DFT results

When SrCa3Bi6 [C2] is calculated with GGA-PBEsol, the bulk modulus K is 41 GPa.

When Ta3Ti3CN2 [P3m1] is calculated with GGA-PBEsol, the bulk modulus K is 233 GPa.

We ran GGA-PBEsol on AuZnIn [F-43m] and found that its bulk modulus K is 87 GPa.

We ran DFT-LDA on CaNbNO2 [P4mm] and found that its bulk modulus K is 114 GPa.

We ran GGA-PBEsol on Zr4ZnSnC2 [P-6m2] and found that its bulk modulus K is 128 GPa.

We ran PET-OMat-S (machine-learned potential) on Cu2HgBr2I2 [P1] and found that its bulk modulus K is 16 GPa.

We ran GGA-PBEsol on Sr4MnCuO6 [C2/m] and found that its bulk modulus K is 95 GPa.

We ran GGA-PBEsol on Al2B3N4P [Imm2] and found that its bulk modulus K is 237 GPa.

When NbTaW [Imma] is calculated with GGA-PBEsol, the bulk modulus K is 226 GPa.

When Ba2ZrNbO6 [Fm-3m] is calculated with GGA-PBEsol, the bulk modulus K is 174 GPa.

When ScW2B6 [P6/mmm] is calculated with GGA-PBEsol, the bulk modulus K is 299 GPa.

When Ge3S2Se2Te2 [P3m1] is calculated with rVV10, the bulk modulus K is 37 GPa.

When LaYCu2Ga6 [Amm2] is calculated with MACE-MPA-0 (machine-learned potential), the bulk modulus K is 76 GPa.

We ran GGA-PBEsol on In4BP2As3 [R3m] and found that its bulk modulus K is 66 GPa.

When barium disulfide (BaS2) [I4/mcm] is calculated with GGA-PBEsol, the bulk modulus K is 48 GPa.

When ordered TlHf0.5Zr0.5S2Cl [Pm] is calculated with PET-OMat-S (machine-learned potential), the bulk modulus K is 26 GPa.